{"formula": "In₂PbP₂", "sg": "P6₃/mmc", "xc": "r2SCAN+rVV10", "density [g/cm³]": 6.47, "energy above competing phases [meV/atom]": 117, "cohesive energy [eV/atom]": 3.26, "states at Fermi level [per eV per atom]": 0.07}